compound & case & method & remark & result \\
\hline
WSe2, 5 layers, AbA CaC AcA BaB AbA stacking & sites lettered from the bottom, anions in capitals & optB86b-vdW & not checked against measurements; sensitive to the choice of valence shells & interlayer binding energy (per interface) 25.13 meV/Å² \\
SnSSe on PtSe2 with the S plane at the interface (S-Sn-Se upward), sliding from AbC AcB to AbC BaC stacking & sites lettered from the bottom, anions in capitals, strained to a common lattice & DFT-LDA & not checked against measurements; rough, as the gap is nearly or fully closed; the LDA lacks long-range dispersion & interlayer binding energy (in AbC BaC stacking) 13.04 meV/Å² \\
bilayer of H-WSeTe (Se-W-Te from the bottom) sliding from AbA BaB to AbA CbC stacking & sites lettered from the bottom, anions in capitals & rev-vdW-DF2 & not checked against measurements; sensitive to the choice of valence shells & interlayer binding energy (in AbA BaB stacking) 23.87 meV/Å²; sliding barrier (out of AbA BaB stacking) 38.48 meV per unit cell; sliding barrier per area (out of AbA BaB stacking) 3.813 meV/Å²; sliding barrier (out of AbA CbC stacking) 2.71 meV per unit cell; peak interlayer shear stress (out of AbA BaB stacking) 723 MPa \\
parallel bilayer of CdI2-type ZnBr2 on PtSe2 sliding from AbC AbC to AbC BcA stacking & sites lettered from the bottom, anions in capitals, strained to a common lattice & DFT-LDA & not checked against measurements; the LDA lacks long-range dispersion & interlayer binding energy (in AbC BcA stacking) 9.52 meV/Å² \\